crystal  space group  method  formation energy [eV atom⁻¹]
monoclinic FrKBrCl  P2/m, #10  GGA-PBEsol  -1.9
tetragonal Nb5Ru  P4/mmm, #123  RPA@r2SCAN  -0.2